Trimethoxy(propyl)silane adsorbed on methylated amorphous SiO2 with 2.8 Si-CH3/nm² and 1.4 OH/nm² (model of SiOCH) (simulation cell cross-section 1.45 nm²) was studied in transition-state theory on optB88-vdW//r2SCAN+rVV10 (remark: not checked against measurements; one patch of a glass that a learned potential made; the slab may have a lower form), where its molecular desorption activation energy from the local Arrhenius slope at 250 °C equals 1.15 eV, its base-10 logarithm of the rate constant for desorption of the intact molecule in s⁻¹ at 150 °C equals 5.8, its base-10 logarithm of the rate constant for desorption of the intact molecule in s⁻¹ at 250 °C equals 8.5, its base-10 logarithm of the rate constant for desorption of the intact molecule in s⁻¹ at 350 °C equals 10.3 and its base-10 logarithm of the rate constant for desorption of the intact molecule in s⁻¹ at 450 °C equals 11.5. MoO2Cl2 adsorbed on a full inhibitor layer of acetylacetone (enol) (bound by Hacac + OH* → C5H7O2* + H2O; 3.3 per nm²) on non-crystalline HfO2 with 6.7 surface OH groups per square nanometer (simulation cell cross-section 1.19 nm²) was studied in transition-state theory on r2SCAN+rVV10 (remark: not checked against measurements; one patch of a glass that a learned potential made; with estimated vibrations), where its molecular desorption activation energy from the local Arrhenius slope at 400 °C equals 0.52 eV, its log10 of the pre-exponential for desorption of the adsorbed molecule without reaction, in s⁻¹, at 400 °C equals 16.4, its base-10 logarithm of the rate constant for desorption of the intact molecule in s⁻¹ at 250 °C equals 11.4, its base-10 logarithm of the rate constant for desorption of the intact molecule in s⁻¹ at 400 °C equals 12.5 and its base-10 logarithm of the rate constant for desorption of the intact molecule in s⁻¹ at 550 °C equals 13.2. HfI4 adsorbed on amorphous MoO3, OH coverage 4.1 nm⁻² (native MoOx model) (simulation cell cross-section 1.46 nm²) was studied in transition-state theory on r2SCAN+rVV10 (remark: not checked against measurements; includes a rearrangement of the surface; one patch of a glass that a learned potential made), where its molecular desorption activation energy from the local Arrhenius slope at 250 °C equals 1.47 eV, its log10 of the pre-exponential for desorption of the adsorbed molecule without reaction, in s⁻¹, at 250 °C equals 18.2, its base-10 logarithm of the rate constant for desorption of the intact molecule in s⁻¹ at 150 °C equals 0.6, its base-10 logarithm of the rate constant for desorption of the intact molecule in s⁻¹ at 250 °C equals 4.0, its base-10 logarithm of the rate constant for desorption of the intact molecule in s⁻¹ at 350 °C equals 6.2 and its base-10 logarithm of the rate constant for desorption of the intact molecule in s⁻¹ at 450 °C equals 7.9. SiH3(NSi2H6) adsorbed on a full inhibitor layer of (dimethylamino)trimethylsilane (bound by SiMe3(NMe2) → SiC5H14N* + ½ H2; 2.0 per nm²) on clean W(110) (simulation cell cross-section 1.48 nm²) was studied in transition-state theory on r2SCAN+rVV10 (remark: not checked against measurements; the inhibitors move aside, over an unknown barrier; with estimated vibrations), where its molecular desorption activation energy from the local Arrhenius slope at 250 °C equals 2.91 eV, its log10 of the pre-exponential for desorption of the adsorbed molecule without reaction, in s⁻¹, at 250 °C equals 21.6, its base-10 logarithm of the rate constant for desorption of the intact molecule in s⁻¹ at 150 °C equals -13.2, its base-10 logarithm of the rate constant for desorption of the intact molecule in s⁻¹ at 250 °C equals -6.5 and its base-10 logarithm of the rate constant for desorption of the intact molecule in s⁻¹ at 350 °C equals -2.0. Within transition-state theory on HSE06-D3(BJ)//r2SCAN+rVV10, MoCl5 adsorbed on a full inhibitor layer of benzenethiol (bound by PhSH + OH* → C6H5S* + H2O; 2.7 per nm²) on non-crystalline Al2O3 with 7.2 surface OH groups per square nanometer (simulation cell cross-section 1.11 nm²) (remark: not checked against measurements; one patch of a glass that a learned potential made; the slab has a lower form; with estimated vibrations) is found to have a molecular desorption activation energy from the local Arrhenius slope at 400 °C of 1.74 eV, a base-10 logarithm of the rate constant for desorption of the intact molecule in s⁻¹ at 250 °C of 2.7, a base-10 logarithm of the rate constant for desorption of the intact molecule in s⁻¹ at 400 °C of 6.4 and a base-10 logarithm of the rate constant for desorption of the intact molecule in s⁻¹ at 550 °C of 8.8. Within transition-state theory on ωB97M-V//r2SCAN+rVV10, (2,4-dimethylpentadienyl)(ethylcyclopentadienyl)ruthenium adsorbed on a full inhibitor layer of acetic acid (bound by AcOH + NH2* → C2H3O2* + NH3; 4.3 per nm²) on amorphous Si3N4 with 4.3×10¹⁴ cm⁻² NH2 and 4.3×10¹⁴ cm⁻² NH (simulation cell cross-section 1.16 nm²) (remark: not checked against measurements; one patch of a glass that a learned potential made; the slab has a lower form; with estimated vibrations) is found to have a molecular desorption activation energy from the local Arrhenius slope at 250 °C of 0.99 eV, a base-10 logarithm of the rate constant for desorption of the intact molecule in s⁻¹ at 150 °C of 7.1, a base-10 logarithm of the rate constant for desorption of the intact molecule in s⁻¹ at 250 °C of 9.3 and a base-10 logarithm of the rate constant for desorption of the intact molecule in s⁻¹ at 350 °C of 10.9. Within transition-state theory on rev-vdW-DF2//r2SCAN+rVV10, MoCl5 adsorbed on a full inhibitor layer of tris(dimethylamino)(methyl)silane (bound by SiMe(NMe2)3 → SiC5H15N2* + C2H6N*; 1.3 per nm²) on clean Mo(110) (simulation cell cross-section 1.54 nm²) (remark: not checked against measurements; the adsorbed precursor is ionized, so this holds only at about one per cell; with estimated vibrations) is found to have a molecular desorption activation energy from the local Arrhenius slope at 400 °C of 1.71 eV, a base-10 logarithm of the rate constant for desorption of the intact molecule in s⁻¹ at 250 °C of 0.4, a base-10 logarithm of the rate constant for desorption of the intact molecule in s⁻¹ at 400 °C of 4.1 and a base-10 logarithm of the rate constant for desorption of the intact molecule in s⁻¹ at 550 °C of 6.4. Within transition-state theory on optB88-vdW//r2SCAN+rVV10, tetrakis(dimethylamido)titanium adsorbed on a full inhibitor layer of bis(dimethylamino)dimethylsilane (bound by SiMe2(NMe2)2 → SiC6H17N2* + ½ H2; 1.9 per nm²), less one molecule per cell, on clean Ru(0001) (simulation cell cross-section 1.57 nm²) (remark: not checked against measurements; it binds more strongly between the inhibitors; rates may be too high at low temperature; with estimated vibrations) is found to have a molecular desorption activation energy from the local Arrhenius slope at 250 °C of 1.21 eV, a base-10 logarithm of the rate constant for desorption of the intact molecule in s⁻¹ at 150 °C of 4.4, a base-10 logarithm of the rate constant for desorption of the intact molecule in s⁻¹ at 250 °C of 7.2 and a base-10 logarithm of the rate constant for desorption of the intact molecule in s⁻¹ at 350 °C of 9.0.